First-principles data

DFT-PBEsol run on BeZn3S2Se2 (Amm2) finished: lowest optical phonon at the zone centre (negative if imaginary) = 59.97 cm⁻¹, mean electronic relative permittivity = 6.454, long-wavelength refractive index (mean over directions) = 2.541